Calculated properties

Interstitial N next to interstitial N in wurtzite GaN in P63mc (charge +2, Cs symmetry) was studied in PBEsol at r2SCAN's lattice (remark: the defect has a further local mode, which wasn't calculated), where its nitrogen–nitrogen bond distance (shortest in the defect centre) equals 1.286 Å.